Task: estimate the r²SCAN+rVV10//rev-vdW-DF2 result for SiH(CH3)3* → SiH(CH3)2* + CH3* on Ru(0001) precovered with 5.9 Cl atoms/nm² (1.02 nm² cell) (remark: the same calculation in rev-vdW-DF2 missed its lab check on clean surfaces' barriers; the barrier may be too high, as the path starts above the reactants' lowest state; only an estimate, as no saddle converged).
Answer: transition-state energy relative to the adsorbed reactant 0.59 eV

Q: What does rev-vdW-DF2 give for the reaction Rh(acac)(CO)2* → Rh(CH3C(O)CHC(CH2)O)(CO)2* + H* on Rh(211) precovered with 11.2 B per nm² (1.78 nm² cell, acac: acetylacetonate) (remark: this method missed its lab check on clean surfaces' barriers; the surface itself rearranges)?
A: The transition-state energy relative to the adsorbed reactant is 0.50 eV.

Task: estimate the r²SCAN+rVV10//rev-vdW-DF2 result for the reaction Ir(CH2CCH2)(CO)3* → Ir(CO)3* + CH2CCH2* on Ir(111) precovered with 6.2 CH3C per nm² (1.61 nm² cell) (remark: the same calculation in rev-vdW-DF2 missed its lab check on clean surfaces' barriers; an adsorbed state may be short-lived).
Answer: transition-state energy relative to the adsorbed reactant 0.33 eV

Task: estimate the r²SCAN+rVV10//rev-vdW-DF2 result for the bond scission N2O(a) → NO(a) + N(a) on Mo(110) with an ethylbenzene adlayer of 1.7 molecules/nm² (1.75 nm² cell, PhEt: ethylbenzene) (remark: the same calculation in rev-vdW-DF2 missed its lab check on clean surfaces' barriers; it may split as it lands; the search may have missed a lower arrangement of the layer).
Answer: transition-state energy relative to the adsorbed reactant 0.59 eV